crystal & symmetry & case & functional & remark & result \\
\hline
NaCrTiO4 & Pmmn & - & HSE06 & - & calculated least direct gap 3.89 eV \\
ZrGaAl2 (112) surface & P4/mmm & - & r2SCAN & - & work function 4.13 eV \\
Ra9Sn4O17 (110) surface & I-4 & a different cut & r2SCAN & may be polar & surface energy 0.76 J/m2 \\
FeRuIrGe & P4/nmm & (201) surface & r2SCAN & - & work function 4.80 eV \\
PdZn15Sn16As8P24 & P1 & - & r²SCANh & - & volume 23.3 Å³/atom \\
HfFeSn & F-43m & - & r2SCAN & - & formation energy -0.14 eV/atom \\
SrIr3Ge3 & I4/mmm & - & r2SCAN & - & density 10.61 g/cm³; energy above competing phases 89 meV/atom; cohesive energy 5.49 eV/atom; states at Fermi level 0.26 per eV per atom \\
Mg2CdTe3 (221) surface & P4_2/mmc & - & r²SCAN+rVV10 & - & surface energy 0.28 J/m2 \\
LiNbO3-type magnesium titanate & R3c & missing oxygen atom & r²SCAN, against HSE06's band edges & - & defect's donor level, below the conduction-band bottom 0.95 eV; defect's deepest level, from the nearer band edge 1.48 eV \\
RbPd2 & Fd-3m & - & r2SCAN & - & formation energy 0.06 eV/atom \\
Ba6CaZr(BO3)6 & R-3 & - & r²SCAN+rVV10 & - & density 4.84 g/cm³; energy above competing phases 1 meV/atom; cohesive energy 6.61 eV/atom \\
MnU4N8 & P-1 & neutral missing nitrogen atom & r2SCAN & - & change of the net moment by a vacancy 3 μB \\
Mg63Zn8GeN48 & Cm & - & r2SCAN & - & magnetic moment 0.00 μB/atom \\
OsSeS & P2_13 & - & r²SCAN+rVV10 & - & volume 16.2 Å³/atom \\
ZrMnGe & P-62m & - & r2SCAN & - & formation energy -0.71 eV/atom \\
Ca4ZrN4 & C2/c & - & r²SCANh & - & magnetic moment 0.00 μB/atom \\